First-principles data

According to DFT-r2SCAN, B₂CoTa₂ (103) (Immm) has a work function of 4.08 eV.

According to DFT-r2SCAN, half-Heusler PtSbY (100) has a work function of 3.75 eV.

According to DFT-r2SCAN, Os₃Ta (211) (Pm-3m) has a work function of 4.67 eV.

According to DFT-r2SCAN, Mn₂Pd₃ (105) (I4/mmm) has a work function of 4.60 eV.

At the DFT-r2SCAN level, N₆ScTi₅ (131) (C2/m) shows a work function of 2.55 eV.

At the r2SCAN+rVV10 level, the (100) surface of PdAs2 (Pa-3) shows a work function of 5.11 eV.

At the DFT-r2SCAN level, CaBe2Ge2-type As₂BaPt₂ (103) shows a work function of 3.72 eV.

According to DFT-r2SCAN, As₂MoNi₄ (210) (P4₂/mnm) (spin polarisation off) has a work function of 4.56 eV.

According to DFT-r2SCAN, Au₈Sc (110) (I4/mmm) has a work function of 4.83 eV.

According to DFT-r2SCAN, the (201) surface of Mn2CoB2 (P4/mbm) has a work function of 4.86 eV.

According to DFT-r2SCAN, half-Heusler CoNbSn (110) (spin polarisation off) has a work function of 4.41 eV.

According to DFT-r2SCAN, In₃NbRh₄ (114) (I4/mmm) has a work function of 4.57 eV.

At the DFT-r2SCAN level, NiAs-type BiPt (20-21) (P6₃/mmc) shows a work function of 4.43 eV.

According to DFT-r2SCAN, delta-Al₃Ni₂ (01-11) (spin polarisation off) has a work function of 4.42 eV.

At the DFT-r2SCAN level, BaGePt (100) (P2₁3) shows a work function of 2.90 eV.

According to DFT-r2SCAN, AlCTa₃ (010) (Cmcm) has a work function of 4.32 eV.

According to DFT-r2SCAN, the (110) surface of Fe2Co (I4/mmm) has a work function of 4.88 eV.

According to DFT-r2SCAN, the (10-10) surface of AcFe2H6 (P6/mmm) has a work function of 3.34 eV.

According to DFT-r2SCAN, FeSb₂ (101) (Pnnm) has a work function of 4.66 eV.

At the DFT-r2SCAN level, the (112) surface of ScV2Ga4 (I4/mmm) shows a work function of 4.25 eV.

At the DFT-r2SCAN level, InNi₂Sc₆ (100) (Immm) (spin polarisation off) shows a work function of 2.89 eV.

According to DFT-r2SCAN, Ga₂Hf₅N₃ (01-18) (R-3m) has a work function of 3.34 eV.

At the DFT-r2SCAN level, AgMg₄Rh₃ (11-20) (R-3m) shows a work function of 4.16 eV.

According to DFT-r2SCAN, the (101) surface of YCoNi (Imma) has a work function of 2.90 eV.

According to DFT-r2SCAN, the (20-1) surface of Sm2RhGe2 (C2/m) has a work function of 2.75 eV.

At the DFT-r2SCAN level, Hg₂SnTh (112) (I4/mmm) shows a work function of 3.68 eV.

At the r2SCAN+rVV10 level, Cu₂SnTh₂ (301) (P4/mbm) shows a work function of 3.38 eV.

At the DFT-r2SCAN level, antiperovskite CTlY₃ (310) shows a work function of 2.92 eV.

According to DFT-r2SCAN, Al₃Th₂Ti (20-25) (R-3m) has a work function of 3.24 eV.

At the DFT-r2SCAN level, InOTi₃ (130) (Cmcm) shows a work function of 3.85 eV.

At the DFT-r2SCAN level, Al₂Nb₃ (111) (P4/mbm) shows a work function of 4.21 eV.

At the DFT-r2SCAN level, the (001) surface of Fe2Co3 (I4/mmm) shows a work function of 4.00 eV.